First-principles data

[r²SCAN] Sr2PdAg [P4/mmm]: atomic volume = 27.6 Å³ per atom
[HSE06] CaTaO₃ [No. 127]: elastic tensor component C33 = 458.1 GPa, elastic tensor component C44 = 49.99 GPa, ω_max(Γ) of the simulation cell = 675.7 cm^-1, ν_H = 0.312, isotropic aggregate V_P = 6.326 km/s, isotropic aggregate V_S = 3.305 km/s